Computed values

Within r2SCAN+rVV10 with HSE06 band edges, tetragonal CdSiAs₂(110) on top of monoclinic La₂Si₂O₇(001) is found to have a hole barrier from the film into the substrate of 3.30 eV and an electron barrier from the substrate into the film of -2.19 eV.
an α-Al(100) contact to tetragonal AgYTe₂(001) was studied in r2SCAN+rVV10 with HSE06 band edges (remark: this method failed a lab check: a barrier's change between two metals on one substrate), where its electron barrier height equals 0.490 eV and its hole barrier height equals 0.947 eV.
the cubic PtAl(110)/cubic SnF₃(110) interface was studied in r2SCAN+rVV10, where its shortest film–substrate distance equals 1.69 angstrom and its dipole potential step across the interface equals -0.190 eV.
Within r2SCAN+rVV10, a Bi(0001) coating on Mg-terminated KMgF₃(001) (cubic perovskite structure) is found to have a vertical distance across the interface of 3.34 angstrom.
a Rh(001) coating on BeO(11−20) (wurtzite structure) was studied in r2SCAN+rVV10, where its vertical distance across the interface equals 2.14 angstrom.
an α-Pt₂Si(101) contact to trigonal HfS₂(0001) was studied in r2SCAN+rVV10 with HSE06 band edges (remark: this method failed a lab check: a barrier's change between two metals on one substrate), where its electron barrier height equals 0.303 eV and its hole barrier height equals 1.54 eV.
the bcc Na(100)/cubic Li₂AgSb(100) interface was studied in r2SCAN+rVV10, where its shortest film–substrate distance equals 2.81 angstrom and its dipole potential step across the interface equals -0.403 eV.
an InAs/Ga₀.₂₅Al₀.₇₅Sb heterostructure on a (001) InAs substrate was studied in HSE06 + spin-orbit coupling, where its electron barrier from the first layer into the second layer equals 1.35 eV, its hole barrier from the first layer into the second layer equals -0.337 eV, its computed E_g(first layer) equals 0.300 eV and its computed E_g(second layer) equals 1.31 eV.
Within r2SCAN+rVV10 with HSE06 band edges, a Sb(0001) coating on TiO2-terminated SrTiO₃(001) (cubic perovskite structure) is found to have an electron barrier height of 1.13 eV.
Within r2SCAN+rVV10, the rhombohedral PdCoO₂(01-12)/cubic GaSb(110) interface (remark: this method failed a lab check: work of separation) is found to have a work of separation per unit area of 1.18 J m-2.
Within r2SCAN+rVV10, the tetragonal Pb₂ZrTiO₆(110) [perovskite (100)]/tetragonal BaTe₃(001) interface is found to have a work of separation per unit area of 0.302 J m-2, a shortest film–substrate distance of 3.19 angstrom and a dipole potential step across the interface of 0.529 eV.
Within r2SCAN+rVV10, the B1 NaI(110)/cubic AlP(110) interface is found to have a work of separation per unit area of 0.313 J m-2, a shortest film–substrate distance of 2.71 angstrom and a dipole potential step across the interface of -0.825 eV.
the trigonal Ti₂O(10-10)/orthorhombic Ca₂Si(100) interface was studied in r2SCAN+rVV10 (remark: this method failed a lab check: work of separation), where its work of separation per unit area equals 2.36 J m-2.
Within r2SCAN+rVV10, the cubic SrPd₂(110)/SiC(110) [F-43m] interface is found to have a shortest film–substrate distance of 2.26 angstrom and a dipole potential step across the interface of -1.43 eV.
Within r2SCAN+rVV10, the tetragonal Cu₂WS₄(001)/cubic Si(100) interface is found to have a work of separation per unit area of 0.978 J m-2, a shortest film–substrate distance of 2.29 angstrom and a dipole potential step across the interface of 0.387 eV.
Fm-3m Cu(111) on P21/c BaO2H2(001) was studied in r2SCAN+rVV10 with HSE06 band edges (remark: this method failed a lab check: a barrier's change between two metals on one substrate), where its electron barrier height equals 3.11 eV and its hole barrier height equals 3.37 eV.